Formula, Space group, Theory, Rate of change of the band gap with pressure [meV/GPa], Calculated band gap volume deformation potential [eV], "Calculated direct band gap deformation potential ∂Eg,dir/∂ln V [eV]", Bulk modulus B [GPa]
C10H6N2O2, P-1, r2SCAN+rVV10, -104, 1.28, 0.83, 12.4